First-principles data

Crystal, Symmetry, Functional, Shear modulus [GPa], Young's modulus [GPa], Poisson ratio, Density [g/cm³], Hydrostatic bulk modulus [GPa], Universal anisotropy index
Ti₈NiRh₃, "P4/mmm, tetragonal", DFT (r2SCAN), 83.5, 215, 0.29, 6.91, 167, 0.13